Calculated properties

Sr3Pd2Al9 [Immm]; r2SCAN; ΔEf -0.44 eV/atom
C12H14B2F8N2 [P2_1/c]; r²SCAN+rVV10; computed smallest direct band-gap energy Eg,dir 3.29 eV
ZrNb2 [I4/mmm]; r2SCAN; interband part of Im ε(ω) at a photon energy of 0.5 eV 125; interband part of Im ε(ω) at a photon energy of 0.75 eV 68; interband part of Im ε(ω) at a photon energy of 1 eV 43; interband part of Im ε(ω) at a photon energy of 1.25 eV 26; interband part of Im ε(ω) at a photon energy of 1.5 eV 29; interband part of Im ε(ω) at a photon energy of 2 eV 20
Y3PdPt2In3 [P-62m]; r2SCAN; bulk modulus K 105 GPa
AgPdF4 [I4/mcm]; r2SCAN; real relative permittivity (n² − k²) at 633 nm 4.5; ε2 at 633 nm 3.7
(H3O)2C2O2N8 [C2/m]; r²SCAN+rVV10 shifted to the HSE06 gap; refractive index for 589 nm light polarised parallel to the b-axis 1.47; n (λ = 589 nm, E nearly ⊥ ab) 2.00; index of refraction at 9° to the a-axis for a wavelength of 589 nm 2.04
Ce2Co15Al2 [R-3m]; r2SCAN; 5d-projected electron count per Ce site in the occupied bands 2.8; mean energy of the filled cerium 5d states measured from the Fermi level -2.78 eV; 4f-projected electron count per Ce site in the occupied bands 1.1; mean energy of the filled cerium 4f states measured from the Fermi level -0.86 eV; 3d-projected electron count per Co site in the occupied bands 7.8; mean energy of the filled cobalt 3d states measured from the Fermi level -2.65 eV
Cs3Ac2PaTe6 [C2/m]; r²SCAN+rVV10; computed E_gap with SO coupling 0.00 eV